Simulation summary

Task: estimate the r2SCAN result for CdMg2O3 (C2/c) (constrained to the Mg2ZnO3 lattice).
Answer: theoretical smallest direct gap 3.007 eV